{"compound": "lanthanum yttrium silicide (LaY3Si4)", "space_group": "Cm", "system": "ordering with Cm symmetry, 44% of pairs unlike", "method": "r2SCAN+D3(BJ)", "V/N [Å³ per atom]": 22.4}
{"compound": "Ca2HfNb3Ir4", "space_group": "C222", "system": "at 6 GPa", "method": "DFT-r2SCAN", "V/N [Å³ per atom]": 20.2}
{"compound": "intermetallic CoPtPdNi", "space_group": "P2/m", "method": "DFT-r2SCAN", "V/N [Å³ per atom]": 13.3}
{"compound": "pyrite-type GeN2", "system": "ε_[111] = -2%, uniaxial", "method": "DFT-PBEsol", "V/N [Å³ per atom]": 8.4}
{"compound": "intermetallic SrAu2Ga2", "space_group": "P4/nmm", "system": "at 4 GPa", "method": "DFT-HSE06", "V/N [Å³ per atom]": 20.6}
{"compound": "intermetallic LiNbRhAl", "space_group": "F-43m", "method": "MS0", "V/N [Å³ per atom]": 14.2}
{"compound": "zirconium titanium oxide (ZrTiO4)", "space_group": "I-4m2", "method": "SG4", "V/N [Å³ per atom]": 12.8}
{"compound": "HfZrTi2Nb4Ge4", "space_group": "Amm2", "method": "DFT-r2SCAN", "V/N [Å³ per atom]": 17.7}